Computed values

Calculations on a nickel-on-ruthenium substitution (NiRu) in Al3CuRu (I4mm) (1 in every 5 substituted) with MACE-MPA-0 (machine-learned potential) yield an energy of substitution of 0.93 eV.

With HSE06, we obtain for CrTi3N4 (R-3m) a calculated VBM–CBM gap of 0.00 eV.

Calculations on Sn3Hf2Se10 (C2/m) with HSE03 yield a density of states within about 0.4 eV of the Fermi energy of 0.151 states/eV per atom.

With r2SCAN, we obtain for RuZrLa2As2O2 (P-4m2) a density of states within about 0.4 eV of the Fermi energy of 0.270 states/eV per atom.

Calculations on a neutral hydrogen interstitial (H_i) in Ga4CuRh3Sr2 (P-4m2) (30-atom host supercell, chemical potentials taken from the elemental phases) with vdW-DF-cx (remark: doubtful: it includes the strain energy of another functional's geometry) yield a defect formation energy of -0.02 eV.

With optB88-vdW, we obtain for a (100) film of BaAl2S4 (about 8 Å thick (on the ordered crystal's own axes), with O for the outermost S) an E_vac − E_VBM of 5.81 eV.

Calculations on ordered Cd0.75Zn0.25Te (Pmc2_1) with PET-OMAD-S (machine-learned potential) yield a volume per atom of 32.6 Å³/atom.

Calculations on a sulfur-on-chlorine substitution (SCl) (6-fold site) in RbCl2 (I4/mmm) (1 in every 20 substituted) with r²SCAN+rVV10 yield an energy of substitution of 2.38 eV.